DFT results

## PbGe₃Si₈ in P3m1
HSE results
remark: doubtful: it includes the strain energy of another functional's geometry
E_form: 0.13 eV atom⁻¹

## LaNbS₄ in I4₁/a
r²SCAN+D3(BJ) results
remark: doubtful
electron effective mass: 1.81 mₑ

## Ga2O3 in C2/m
GGA-PBEsol results
lowest Γ-point phonon frequency excluding acoustic modes (imaginary reported as negative): 48.55 cm-1

## InBiS4 in P2/c
AK13 results
remark: doubtful
orientationally averaged electronic relative permittivity εr,∞: 10.03
static refractive index n(0) averaged over directions: 3.167

## Y2H2Se3S in Pm
r²SCAN+D3(BJ) results
E_form: -1.43 eV atom⁻¹

## LaFBrI in R3m
r²SCAN+D3(BJ) results
remark: without LO-TO splitting
highest phonon wavenumber at q = 0 (without LO–TO splitting): 287 cm-1

## Ni₄Ag in R3̄m
PBEsol+SOC results
density of electronic states g(E) within roughly 0.2 eV on either side of the Fermi level: 1.498 states/eV per atom
max. atomic spin moment ms: 0.653 μ_B
largest single-atom μ_orb (magnitude): 0.054 μ_B

## VTiRh₆ in P4/mmm
HSE results
average volume per atom: 13.5 Å3/atom

## Ti₂Ni in I4/mmm
HSE results
remark: doubtful: it includes the strain energy of another functional's geometry
E_form: -0.26 eV atom⁻¹
lab value: Ti2Ni (Fd-3m): formation enthalpy = -20 kcal/mol (298 K)

## Ti₂PtPdGa₂ in P6̄m2, 12 GPa
MACE-MPA-0 (machine-learned potential) results
remark: without LO-TO splitting
highest phonon wavenumber at q = 0 (without LO–TO splitting): 259 cm-1

## silica in Ibam, uniaxially strained by -3.6% along [100]
GGA-PBEsol results
strain-induced change in total energy: 2.192 meV per atom
uniaxial normal stress (compression negative): -1.592 GPa

## CrAg₃S₄ in P4̄3m, constrained to the CrAg₃Se₄ lattice
MS2 results
calculated Eg: 0.00 eV

## Cu₂GaAlSe₄ in I4̄
PET-OMAD-S+D3(BJ) (machine-learned potential) results
remark: doubtful
κl,avg (300 K): 6.141 W m⁻¹ K⁻¹
κL (⊥ c, 300 K): 6.105 W m⁻¹ K⁻¹
κL,c(300 K): 6.213 W m⁻¹ K⁻¹
average lattice thermal conductivity of the isotopically pure crystal at 300 K: 6.202 W m⁻¹ K⁻¹

## CaZnF₅ in C2/c
PET-MAD-S 1.6 (machine-learned potential) results
VRH shear modulus G: 28.43 GPa
VRH Young's modulus: 75.47 GPa
ν_VRH: 0.327
longitudinal wave velocity of the polycrystalline aggregate: 5.751 km/s
vt (polycrystal): 2.914 km/s
Debye temperature from elastic constants: 401.6 K

## Al2Sc2Zr in I4/mmm
GGA-PBEsol results
density of electronic states g(E) within roughly 0.2 eV on either side of the Fermi level: 0.938 states/eV per atom
VRH shear modulus G: 37.91 GPa
VRH Young's modulus: 97.86 GPa
elastic stiffness coefficient c11: 126.5 GPa
elastic stiffness coefficient c12: 35.36 GPa
elastic stiffness coefficient c13: 66.55 GPa

## ordered Ga₀.₂Al₀.₈Sb in I4̄
r²SCAN results
density: 4.450 g/cc
mean nearest-neighbour (NN) spacing: 2.667 angstrom
lattice parameter a: 9.754 angstrom
unit cell dimension c: 6.169 angstrom
⟨dNN⟩ (Sb site, 4-fold coordination): 2.671 angstrom